formula  system  theory  remark  per-cell infrared absorption intensity for light polarized normal to the surface [km/mol]
H-terminated Si(110) (apart from the reaction site)  band of the antisymmetric Si-H stretch of SiH3 bonded to Ge (one mode per cell) at the reacting site before the step SiH3* → SiH* + H2(g) (at two bonded surface atoms (Ge-SiH3 and Ge-H)), cell covering 1.3 square nanometres  rev-vdW-DF2  not checked against measurements  0.1
amorphous SiO2 with 4.1 OH/nm²  band of the rock of CH3 bonded to Si (the 2nd highest in wavenumber of 3 such; one mode per cell) at the reacting site after the step O-H* + SiMe3(NMe2) → O-SiMe2(NMe2)* + CH4, cell covering 1.5 square nanometres  r²SCAN+rVV10  not checked against measurements; one small patch, and a learned potential made the glass; noisy force constants; the product may have lower forms  1.6